Crystal & Space group & System & Theory & Remark & Result \\
\hline
MoRu₆ & C2/m, #12 & - & r²SCAN & - & near-Fermi-level density of states (DOS, window half-width ≈ 0.2 eV) 1.032 states/eV per atom \\
Nb₂Mo₂S₅Se₃ & P1, #1 & substitutional P on the Se site (site 1 of 3), substituted fraction x = 1/6 & r²SCAN & - & near-Fermi-level density of states (DOS, window half-width ≈ 0.4 eV) 0.518 states/eV per atom \\
SrNiCuSi & R3m, #160 & - & r²SCAN & - & calculated energy gap 0.00 eV \\
Ca₂Pt₇CuP₃ & I-4m2, #119 & neutral Cu interstitial, calculated in a cell of 26 atoms & AM05 & - & near-Fermi-level density of states (DOS, window half-width ≈ 0.4 eV) 0.423 states/eV per atom \\
Na₃HoCl₆(001) surface & P2₁/c, #14 & slab thickness = 10.1 Å & PET-OMat-S (machine-learned potential) & - & surface energy per unit area 0.13 J/m2 \\
CaNiO₃(11-20) surface & R-3c, #167 & slab thickness = 10.6 Å & BEEF-vdW & - & workfunction 6.47 eV \\
RbMoPO₅Cl(100) surface & P4/nmm, #129 & slab thickness = 9.7 Å & GGA-PBEsol & - & ionization energy 4.92 eV \\
MgAg₂Zn₆ & C2/m, #12 & - & HISS & - & near-Fermi-level density of states (DOS, window half-width ≈ 0.4 eV) 0.209 states/eV per atom \\
In₃GaAs₄ & Pmm2, #25 & neutral Ga-site vacancy, 32-atom supercell, elemental reference states & GGA-PBEsol & - & energy of formation 3.28 eV \\
TiRhCoSn(110) surface & F-43m, #216 & slab thickness = 6.5 Å & rVV10 & not the ground state & near-Fermi-level density of states (DOS, window half-width ≈ 0.2 eV) 0.639 states/eV per atom \\
NaAgC₂ & P4/mmm, #123 & - & r²SCAN & - & C44 3.33 GPa; polycrystalline Poisson's ratio ν (Hill average) 0.292 \\
MgSnAt₄ & C2/m, #12 & two-dimensional crystal, 1-layer slab & r2SCAN+D3(BJ) & - & formation enthalpy -0.86 eV per atom \\
Cr₄InAlC₂(11-20) surface & P-6m2, #187 & slab thickness = 7.2 Å & r²SCAN & doubtful & total magnetic moment per atom 0.79 μB per atom \\
LaRuFeP₂ & I-4m2, #119 & - & r²SCAN & - & formation enthalpy -0.98 eV per atom \\
YCu4 & Fmmm & Zr substituting for Y, 1 in 6 & MACE-MPA-0 (machine-learned potential) & - & energy of substitution 0.32 eV \\
CdZn₄SSe₄(100) surface & I-4m2, #119 & slab thickness = 4.0 Å & LDA & - & calculated energy gap 2.12 eV \\
ScNb₂Si₂ & P4/mbm, #127 & neutral antisite Nb on the Sc sublattice, calculated in a cell of 30 atoms & r²SCAN & doubtful & near-Fermi-level density of states (DOS, window half-width ≈ 0.4 eV) 0.395 states/eV per atom \\
Bi₂Sb₄SeTe₈ & C2/m, #12 & two-dimensional crystal, 1-layer slab & HSEsol & - & CBM effective mass 0.11 mₑ \\
BiSF & - & two-dimensional crystal & HSE06 & doubtful & ionization energy 7.59 eV \\
Ca2HfZrSb4 & P2/m & - & MS-PBEl & - & near-Fermi-level density of states (DOS, window half-width ≈ 0.4 eV) 0.253 states/eV per atom \\
TaMn₄Zn & F-43m, #216 & neutral antisite Mn on the Zn sublattice, calculated in a cell of 24 atoms & LDA & doubtful & near-Fermi-level density of states (DOS, window half-width ≈ 0.4 eV) 1.246 states/eV per atom; spin polarization near the Fermi level -0.70 %; M_tot per cell 2.491 Bohr magnetons; maximum local spin moment 2.418 Bohr magnetons \\
Mn₂ZnGa & Fm-3m, #225 & - & PET-OMat-S (machine-learned potential) & - & C11 117.1 GPa; C12 130.0 GPa; C44 93.76 GPa \\
Ca₃FeN₃(010) surface & Cmcm, #63 & slab thickness = 9.9 Å & r²SCAN & - & electron affinity 1.81 eV \\
UFe₈Al₄ & C2/m, #12 & neutral antisite Al on the Fe sublattice (site 2 of 2), 26-atom supercell, elemental reference states & SevenNet-0 (machine-learned potential) & - & energy of formation -0.87 eV \\
Ta₂Si & I4/mcm, #140 & substitutional Zn on the Ta site, substituted fraction x = 1/16 & r2SCAN+SOC & - & near-Fermi-level density of states (DOS, window half-width ≈ 0.4 eV) 0.476 states/eV per atom \\
Y₂IrPt₃Al₄ & P-4m2, #115 & substitutional La on the Y site, substituted fraction x = 1/8 & HISS & - & near-Fermi-level density of states (DOS, window half-width ≈ 0.4 eV) 0.422 states/eV per atom \\
In₃Se₄ & R-3m, #166 & substitutional Cu on the In site (6-fold site), substituted fraction x = 1/12 & r2SCAN+rVV10 & - & unit cell dimension a 3.966 angstrom; c-axis length 38.13 angstrom; mean distance between the dopant and its 6 nearest neighbours 2.722 angstrom; relative variation of the volume per atom -1.456 % \\
Ga₃AlPSb₃(11-20) surface & P3m1, #156 & slab thickness = 8.4 Å & HSE06 & - & electron affinity 3.73 eV \\
Cu₂Ta₃NbSb₆ & Fmm2, #42 & - & GGA-PBEsol & - & near-Fermi-level density of states (DOS, window half-width ≈ 0.4 eV) 0.532 states/eV per atom; mixing energy relative to CuNb₂Sb₃ and CuTa₂Sb₃ in the P-4m2 structure -0.868 meV/atom \\
Cu₂CrSe₄ & - & two-dimensional crystal & r²SCAN & - & ionization energy 5.12 eV \\
ScHf₄Rh₅(101) surface & P4/mmm, #123 & slab thickness = 6.3 Å & r²SCAN & - & workfunction 3.98 eV \\
TeAsCl & - & two-dimensional crystal & HSE12s & - & calculated widest DOS gap near the Fermi level E_F 2.430 eV; calculated gap between the highest occupied and lowest unoccupied levels 2.430 eV \\